{"compound": "amorphous In-Ga-Zn-O (In:Ga:Zn = 1:3:2)", "system": "Zn atom (bonded to 5 O; 2.72 Å from the defect) at interstitial H (charge -1; as a hydroxyl; nearest metals Zn at 2.4 Å, In at 2.7 Å, Ga at 2.7 Å, Zn at 2.7 Å and In at 2.8 Å)", "method": "HSE06 on r2SCAN geometries", "remark": "such values missed their lab check; a learned potential made the glass; metals trap two of the electrons, and in HSE06 such forms are almost never as stable as charge +1; includes a lasting rearrangement of the glass", "QCC C_Q for Zn-67 [MHz]": -28.2}